Calculations on ZrMoSi2 [P2_1/m] with MS-PBEl yield a computed band gap E_g of 0.00 eV.

Calculations on Zn4TaPN6 [Cm] (in the unit cell of Zn4AsPN6) with r²SCAN yield a computed band gap E_g of 2.80 eV.

With LDA, we obtain for MgGaAlSeSTe2 [P1] a computed band gap E_g of 1.61 eV.

Calculations on Ba2ZnIn3 [Cm] (in the unit cell of Ba2MgIn3) with r2SCAN+SOC yield a computed band gap E_g of 0.00 eV.

Calculations on LiCdBiF6 [P3] with SCAN+rVV10 yield a computed band gap E_g of 4.91 eV.

Calculations on K2HfCl4Br2 [I4/m] with DD-RSH-CAM yield a computed band gap E_g of 6.88 eV.

Calculations on AgPbBr3 [Pm] with LDA yield a computed band gap E_g of 1.88 eV.

With r²SCAN, we obtain for L10-ordered IrMn a computed band gap E_g of 0.00 eV.

With r2SCAN+SOC, we obtain for Sc4PAs3 [Cmmm] (-3% uniaxial strain along [010]) a computed band gap E_g of 0.00 eV.

Calculations on Pb2CdSSe2 [P-3m1] with r²SCAN yield a computed band gap E_g of 0.89 eV.

Calculations on Li2LuBiTe4 [P2/m] with LDA yield a computed band gap E_g of 1.24 eV.

Calculations on RhNi2Al3 [P4/mmm] with HSE yield a computed band gap E_g of 0.00 eV.

With mBEEF, we obtain for SnSiO4 [I-4] a computed band gap E_g of 3.78 eV.

With GGA-PBEsol, we obtain for BaLaIn2 [P4/mmm] a computed band gap E_g of 0.00 eV.

Calculations on TiRhZn [C2/c] with HSE yield a computed band gap E_g of 0.00 eV.

With HSE, we obtain for In4GaPAs4 [Imm2] (under uniaxial strain of -2.4% in the [010] direction, other dimensions fixed) a computed band gap E_g of 0.67 eV.

Calculations on Rb2N3I [P4/mbm] with rMS-RPBEl yield a computed band gap E_g of 4.36 eV.

Calculations on Ta3Pd2 [I4/mmm] with HSE12s yield a computed band gap E_g of 0.00 eV.

With HISS+SOC, we obtain for In2SnSe4 [C2/m] a computed band gap E_g of 0.36 eV.

With rMS-RPBEl, we obtain for Ti2ZnSn [P4/mmm] (in the unit cell of Ti2ZnAl) a computed band gap E_g of 0.00 eV.

Calculations on Bi2Ti4O11 [C2/m] with AM05 yield a computed band gap E_g of 2.12 eV. In experiments on Bi2Ti4O11 (monoclinic, C2/c), the optical gap is 3.24 eV (powder, UV-Vis diffuse reflectance).

With PBEsol+D3(BJ), we obtain for Li2LaAlO4 [I-42m] a computed band gap E_g of 4.63 eV.

With r²SCAN, we obtain for GaAl2Sb3 [C222_1] a computed band gap E_g of 1.23 eV.

With LDA, we obtain for CIn4Cl6O [R3m] a computed band gap E_g of 1.80 eV.